Crystal & Symmetry & Case & Functional & Result \\
\hline
C3Si2 & Imm2 & - & TASK & average DOS within approximately ±0.2 eV of the Fermi level 0.126 states/eV per atom \\
In2GaNSb2 & P3m1 & - & LDA & average DOS within approximately ±0.2 eV of the Fermi level 0.226 states/eV per atom \\
Ta3Nb2 & I4/mmm & - & LDA & average DOS within approximately ±0.2 eV of the Fermi level 1.510 states/eV per atom \\
HfTiNbSn & P4mm & - & r²SCAN+SOC & average DOS within approximately ±0.2 eV of the Fermi level 0.651 states/eV per atom; average electron speed at the Fermi level 3.877 10⁵ m/s \\
rock salt NbC & - & shear strain of +1.8% between the [110] and [001] directions & r2SCAN & average DOS within approximately ±0.2 eV of the Fermi level 0.353 states/eV per atom; average electron speed at the Fermi level 8.371 10⁵ m/s; strain energy Es 1.965 meV atom⁻¹; shear stress 3.213 GPa \\
TaRhAu2 & P4/mmm & - & r2SCAN & average DOS within approximately ±0.2 eV of the Fermi level 1.133 states/eV per atom; average electron speed at the Fermi level 2.747 10⁵ m/s; Drude ħω_p (rms average over x, y and z) 4.403 eV; ωp (basal plane) 4.357 eV; ħω_p,c 4.494 eV; ρ × λ (directional average) 9.204 10⁻¹⁶ Ω m² \\
MnCoPtNi & Pmmm & -0.75% isotropic strain within the (001) plane & r2SCAN & average DOS within approximately ±0.2 eV of the Fermi level 0.521 states/eV per atom; average electron speed at the Fermi level 5.191 10⁵ m/s; degree of spin polarisation around EF -32.30 %; largest local magnetic moment (spin contribution) 3.826 μ_B; strain energy Es 0.966 meV atom⁻¹; mean in-plane stress (negative in compression) -1.612 GPa \\
Mo2Co & I4/mcm & - & LDA & average DOS within approximately ±0.2 eV of the Fermi level 1.063 states/eV per atom \\
Sr3CaLi2 & P4/mmm & - & HSE06 & average DOS within approximately ±0.2 eV of the Fermi level 0.818 states/eV per atom \\
hcp Fe & - & - & vdW-DF-cx & average DOS within approximately ±0.2 eV of the Fermi level 1.180 states/eV per atom; average electron speed at the Fermi level 3.678 10⁵ m/s \\
HfMoS3Te & P3m1 & +1.6% biaxial strain in the (0001) plane, other dimensions held & optPBE-vdW & average DOS within approximately ±0.2 eV of the Fermi level 0.354 states/eV per atom; strain energy Es 6.407 meV atom⁻¹; mean in-plane stress (negative in compression) 2.924 GPa \\
V2CGe MAX phase & - & - & rSCAN & average DOS within approximately ±0.2 eV of the Fermi level 0.608 states/eV per atom \\
LiPtGa & P63/mmc & - & r²SCAN+SOC & average DOS within approximately ±0.2 eV of the Fermi level 0.311 states/eV per atom \\
Ta3CuZn2 & P4/mmm & - & HSE06 & average DOS within approximately ±0.2 eV of the Fermi level 0.431 states/eV per atom; shear modulus (VRH average) 82.87 GPa; E_Hill 213.7 GPa; elastic stiffness constant C11 303.9 GPa; elastic stiffness constant C12 102.5 GPa; elastic stiffness constant C13 120.7 GPa \\
MoV2S6 & R-3 & +2.4% [11-20] uniaxial strain, lateral dimensions fixed & LDA & average DOS within approximately ±0.2 eV of the Fermi level 0.594 states/eV per atom; strain energy Es 6.280 meV atom⁻¹; uniaxial stress (tension positive) 4.684 GPa \\
ZrAlN2 & I41/amd & - & r²SCAN+rVV10 & average DOS within approximately ±0.2 eV of the Fermi level 0.223 states/eV per atom \\